compound  space group  case  functional  remark  result
the gas-phase dissociative electron attachment e⁻ + AlCl(NHtBu) → AlCl + NHtBu⁻  -  -  r²SCAN-D4//ωB97X-D3(BJ)  not checked against measurements  0 K thermochemical threshold energy 1.75 eV
gaseous TiCp2Cl2  -  name: dichlorobis(cyclopentadienyl)titanium  r²SCAN-D4//ωB97X-D3(BJ)  not checked against measurements  IE_v 8.00 eV; IE_ad 7.82 eV; vertical electron affinity EA_v 1.22 eV; EA_ad 1.68 eV; vertical photodetachment energy of the anion 1.79 eV
the gas-phase reaction Fe(MeCp)2 → Fe(MeCp) + MeCp  -  -  a collision-limit estimate on r²SCAN-D4//PBE0-D3(BJ)  not checked against measurements; a ground state's spin is unsure  maximum possible log10 k∞ at 200 °C, k∞ in s⁻¹ -26.7; maximum possible log10 k∞ at 300 °C, k∞ in s⁻¹ -18.1; maximum possible log10 k∞ at 400 °C, k∞ in s⁻¹ -12.1
amorphous In-Ga-O with In:Ga = 1:5  -  O atom (bonded to 3 Ga; 3.69 Å from the defect) at interstitial H (charge -1; as a hydroxyl; nearest metals Ga at 2.5 Å, In at 2.6 Å, Ga at 2.7 Å, Ga at 3.0 Å and Ga at 3.1 Å)  LAK on r²SCAN geometries  such values missed their lab check; a learned potential made the glass; metals trap two of the electrons, and in HSE06 such forms are almost never as stable as charge +1  ¹⁷O quadrupolar coupling constant C_Q 4.49 MHz
SiBrCH3(ads) → SiCH3(ads) + Br(ads) on Si-terminated C54-phase TiSi2(111)  -  -  r²SCAN+rVV10//rev-vdW-DF2  the same calculation in rev-vdW-DF2 missed its lab check  activation energy from the adsorbed reactant 0.41 eV
alpha-Al2O3  R-3c  vacancy of Al next to interstitial H, in its lowest form at each charge  r2SCAN  the spin is unsure; not checked against measurements  relaxation volume in charge state 0 2.5 Å³
InGaZnO4  P2/m, No. 10  N–Sn complex (N_O–Sn_Ga), Ga and Zn ordered in rows, charge +1, spin 1/2, on the O site with 2 Ga and 2 Zn at a mean 2.03 Å, about C1 symmetry, nucleus: In with 6 O at 2.13 to 2.25 Å, 3.31 Å from the atom with the most spin  HSE06  the isotropic part lacks core polarization  A_iso(¹¹⁵In) -19.9 MHz; ¹¹⁵In anisotropic HF coupling A_aniso (A∥ = A_iso + 2A_aniso) -0.28 MHz
gas-phase dissociation HfCp2F2⁻ → HfCp2F + F⁻  -  -  ωB97M-V//ωB97X-D3(BJ)  not checked against measurements; more diffuse functions might bind the anion more; the ion is at best metastable; a dipole-bound anion wouldn't show in this basis  0 K dissociation energy 2.68 eV
gas-phase dissociative ionization e⁻ + TaCl5(NCMe) → TaCl5⁺ + MeCN + 2 e⁻  -  NCMe: acetonitrile  r²SCAN-D4//ωB97X-D3(BJ)  not checked against measurements  0 K thermochemical threshold energy 10.93 eV
fluorinated monoclinic HfO2(-111), with 18.3 F per nm²  -  ligand transfer F* + SiCl4 → Cl* + SiFCl3, which hands Cl to a top Hf atom (originally bonded to 5 F and 3 O), 1.31 nm² cell  r²SCAN+rVV10  the starting site has a lower form; the surface is metastable, as it has a lower form  atomic charge of the reacting Hf atom at the transition state from Bader analysis 2.81 e; atomic charge of the reacting F atom at the transition state from Bader analysis -0.84 e; atomic charge of the reacting Si atom at the transition state from Bader analysis 3.04 e; atomic charge of the reacting Cl atom at the transition state from Bader analysis -0.65 e
Rh  Fm-3m  free-standing 0.67 nm thick (110) film, 5 atomic layers, with 9.8 N atoms/nm² adsorbed in an ordered layer on the top face  PBEsol on rescaled r²SCAN geometries  functionals differ widely on its moments  density of states at the Fermi energy per conductor atom 1.79 states/(eV atom)
Zn(C2H5)F adsorbed on the W(110) surface  -  -  rev-vdW-DF2  an adsorbate has partly split  d_min(Zn–W), adsorbate Zn to surface W 2.71 angstrom; d_min(F–W), adsorbate F to surface W 1.98 angstrom; Zn-C bond length of the adsorbed species 1.97 angstrom; C-H bond length of the adsorbed species 1.10 angstrom; d_C–C of the adsorbed species 1.52 angstrom; Zn-F bond length of the adsorbed species 2.31 angstrom
zinc-blende GeSi  -  Ba-for-Si substitution, with the pure elements as reservoirs  r²SCAN with HSE06 band edges  not converged with the cell's size; not checked against measurements  energy of defect formation with the Fermi level at the gap centre 2.76 eV; lowest-formation-energy charge state at midgap 0.00 e
CF4 on a Si(100)-(2×1) slab whose dimer atoms each carry one Cl  -  coverage 0.85 per nm², intact  HSE06-D3//r²SCAN+rVV10  not checked against measurements  adsorption energy, negative when adsorption is favourable -0.10 eV
V_O in a-In-Zn-O (In:Zn = 1:3)  -  mean over sites, Fermi level at the conduction band minimum, against ½O2  HSE06 (relaxed in HSE06)  a learned potential made the glass; not checked against measurements; some of its traps are shallow in r2SCAN, and may ionise in a larger cell  formation energy in charge state 0 3.40 eV
otherwise clean (11-20)-oriented GaN surface  -  reaction CH3* + H* → CH4(g) (recombinative desorption) at two bonded surface atoms (Ga-CH3 and N-H), 1.14 nm² cell  RPBE//r²SCAN+rVV10  r2SCAN+rVV10 missed its lab check on barriers  activation energy 2.04 eV; backward barrier from the adsorbed products 1.52 eV